Calculated properties

Zr3O [Pnna, No. 52]
functional: DFT-r2SCAN
density: 6.65 g/cm³
cohesive energy: 6.47 eV/atom
states at Fermi level: 0.489 per eV per atom

SrMgFe2 [I4/mmm, No. 139]
functional: DFT-r2SCAN
density: 3.91 g/cm³
energy above competing phases: 229 meV/atom
cohesive energy: 3.02 eV/atom
states at Fermi level: 0.49 per eV per atom